## titanium, (10-10) slab, approx. thickness 14 Å, Nb instead of the outermost Ti
PBEsol results
work function: 3.91 eV

## rock-salt BaS (Fm-3m)
PBE0@PBE results
computed smallest direct gap: 3.893 eV
experiment: smallest direct gap 3.94 eV (NaCl structure, 2 K, at X)

## InSn (C2/m), (010) surface, 11.3 Å film
PBE results
remark: doubtful: the average over energy may be far from the value at the Fermi level itself, and can even change the other way
density of states within about 0.2 eV of the Fermi level: 0.537 states/eV per atom

## α-tellurium monoiodide (P-1, triclinic), two-dimensional crystal, layer number N = 1
PBE+D3(BJ) results
remark: doubtful
cleavage energy: 0.33 J/m2

## monoclinic nickel tungstate (001) (P2/c, monoclinic), 7.3 Å thick
HSEsol results
remark: not the ground state
largest spin moment on one atom: 1.671 μB

## ZnInAlO4 (Imma)
SevenNet-l3i5 (machine-learned potential) results
shear modulus (Hill average): 72.05 GPa
Young's modulus (Hill average): 187.9 GPa
Poisson's ratio (Hill average): 0.304
longitudinal speed of sound in a polycrystal: 6.769 km/s
transverse speed of sound in a polycrystal: 3.592 km/s
elastic Debye temperature: 529.2 K

## trigonal zinc silicon phosphide (11-20) (P3m1, trigonal), 5.6 Å thick
PBEsol results
work function: 5.51 eV

## GeTe, (11-20) film, about 13 Å thick, with Sn for the outermost Ge
RPBE results
ionization potential: 3.99 eV